CdHgSSe (space group R3m), at a pressure of 4 GPa; Stillinger-Weber (force field); lowest optical phonon at the zone centre (negative if imaginary) 68.99 cm⁻¹